Simulation summary

Crystal, Space group, Case, Functional, Result
Ni, Fm-3m, "solute Au on the (111) surface, unreconstructed, with the B step (close-packed, with a triangular microfacet), on the vicinal (332) surface with terraces 11.3 Å wide, one Au per 7.3 Å of step, with Au in place of a step-edge Ni atom", RPBE on rescaled PBEsol geometries, "Au site moment, m(Au) 0.0 μB"
dititanium nitride, "P4_2/mnm, tetragonal", "vacancy-mediated gold diffusion, Ti-site substitutional–vacancy pair, vacancy also on the Ti site", DFT (r2SCAN), μ(Au) in the lowest-energy state 0.0 μB; relaxation volume in the lowest-energy state -1.1 Å³; minimum Au-N distance in the ground state 2.38 Å; minimum Au-Ti distance in the ground state 2.70 Å